At the HSE06 ΔSCF on r²SCAN+rVV10 geometries level, a Hf atom (bonded to 4 N, and to O and F of the surface) of intact adsorbed Hf(NMe2)4 on fluorinated m-HfO2(001) with 7.6 bridging F/nm² (θ = 0.95 nm⁻²) (remark: not checked against measurements; one of several forms of this termination; the surface is metastable, as it has a lower form; less sure for a transition metal in a compound) shows a Hf 4f7/2 core-level shift referenced to Hf bound to 4 N in gaseous TDMAH of 1.42 eV.